Calculated properties

a CuTa$_5$W$_4$(101) slab [P4/mmm] (d$_{slab}$ = 12.6 Å) was studied in r²SCAN+SOC, where its work function equals 3.9 eV. Within optB88-vdW, a Ca$_4$CuIr(001) slab [C2/c] (d$_{slab}$ = 8.0 Å) is found to have a work function of 2.5 eV. a BaZn$_2$(110) slab [Imma] (d$_{slab}$ = 4.2 Å) was studied in PBEsol, where its work function equals 2.4 eV. an Al$_2$PZr$_6$(10$\bar{1}$0) slab [P$\bar{6}$2m] (d$_{slab}$ = 6.5 Å) was studied in r²SCAN, where its work function equals 3.7 eV. The (110) surface of HfPd2Au [P4/mmm] (9.7 Å film) was studied in BLYP, where its work function equals 4.2 eV. Within vdW-DF2, the (101) surface of Ni5Ga4Al [P4/mmm] (8.5 Å film) is found to have a work function of 5.0 eV. a Ge$_2$ScY(010) slab [Pmc2$_1$] (d$_{slab}$ = 11.1 Å) was studied in r²SCAN, where its work function equals 3.5 eV. A (010) film of Rb2NiS2 (about 11 Å thick (on the ordered crystal's own axes), with Te for the outermost S) was studied in LDA, where its work function equals 3.8 eV. Within r²SCAN, a HfPd$_2$Pt(001) slab [Cmcm] (d$_{slab}$ = 4.6 Å) is found to have a work function of 4.9 eV. The (11-20) surface of LaNiSi2 [R-3m] (7.8 Å film) was studied in AM05, where its work function equals 3.3 eV. Within PBEsol, a GaNiV$_4$(010) slab [Cmmm] (d$_{slab}$ = 12.4 Å) is found to have a work function of 5.3 eV. a MnMoNbTa(110) slab [P4mm] (d$_{slab}$ = 13.2 Å) was studied in WC, where its work function equals 4.6 eV. Within PBEsol, an Al$_4$CoGe$_2$Sc$_2$(100) slab [I4/mmm] (d$_{slab}$ = 4.0 Å) is found to have a work function of 4.1 eV. Within HSE06, a Bi$_2$Mg$_6$Rh(10$\bar{1}$0) slab [P$\bar{6}$2m] (d$_{slab}$ = 7.0 Å) (remark: doubtful) is found to have a work function of 3.8 eV. The (010) surface of Ca3Zn [Pnma] (5.0 Å film) was studied in r²SCAN+rVV10, where its work function equals 2.6 eV. A 2D sheet of Se$_8$SnTi$_2$Zr [P2/m] (number of layers: 1) was studied in optPBE-vdW (remark: doubtful), where its work function equals 5.8 eV. an AlHf$_2$Ni$_4$Zn(10$\bar{1}$0) slab [P$\bar{3}$m1] (d$_{slab}$ = 10.5 Å) was studied in r²SCAN+rVV10, where its work function equals 3.9 eV. Within HSE06, the (100) surface of SrScPd2Al [I-4m2] (6.4 Å film) is found to have a work function of 3.5 eV. Within r²SCAN, a NiPTa(010) slab [Pnma] (d$_{slab}$ = 5.3 Å) is found to have a work function of 4.6 eV. a PtRh$_2$Ru(100) slab [I$\bar{4}$m2] (d$_{slab}$ = 7.6 Å) was studied in r²SCAN+SOC, where its work function equals 5.2 eV. A (100) film of SrCu2As2 (about 11 Å thick (on the ordered crystal's own axes), with Ni for the outermost Cu) was studied in TASK, where its work function equals 3.6 eV. Within r²SCAN+D3(BJ)-ATM, an Au$_3$SbSn$_2$(100) slab [C2/c] (d$_{slab}$ = 10.2 Å) is found to have a work function of 4.4 eV. A (001) film of HfIn2 (about 13 Å thick) was studied in HSE06, where its work function equals 3.9 eV. Within rev-vdW-DF2, the (110) surface of MgHfZrPd [P4mm] (6.9 Å film) is found to have a work function of 4.0 eV. an AlB$_2$(11$\bar{2}$0) slab [P6/mmm] (d$_{slab}$ = 9.0 Å) was studied in vdW-DF3-opt2, where its work function equals 4.9 eV. Within HSE06, a slab cut parallel to the (010) plane of ScZn$_2$Zr (~14 Å slab cut parallel to {110} of the cubic parent structure, with Li occupying the outermost Sc sites) is found to have a work function of 4.0 eV. Within HSE06, an Al$_2$Au$_6$Cu(001) slab [Fmmm] (d$_{slab}$ = 12.4 Å) is found to have a work function of 4.8 eV. Within r²SCAN+SOC, a Ca$_4$Pt$_3$(10$\bar{1}$1) slab [R$\bar{3}$m] (d$_{slab}$ = 12.4 Å) is found to have a work function of 2.6 eV. A slab cut parallel to the (100) plane of CuRh$_2$W (thickness ≈ 8 Å, indexed as {110} in the underlying tetragonal cell) was studied in PBEsol, where its work function equals 4.9 eV. a CaGa$_2$Ru(11$\bar{2}$0) slab [R$\bar{3}$m] (d$_{slab}$ = 6.3 Å) was studied in PBEsol, where its work function equals 4.0 eV. Within r²SCAN, the (010) surface of Ba3Pd2Cu2 [C2/m] (8.7 Å film) is found to have a work function of 2.4 eV. Within r²SCAN+SOC, a GaNTi$_3$(100) slab [P4/mbm] (d$_{slab}$ = 14.1 Å) is found to have a work function of 2.7 eV.